Calculated properties

According to DFT-r2SCAN, dichromium boride in C2/m has a principal EFG component Vzz at the B site of 0.08 ×10²¹ V/m², a η of the EFG at B of 0.70, a magnitude of the B quadrupole coupling constant of 0.076 MHz and a highest ν_NQR(B) of 0.041 MHz.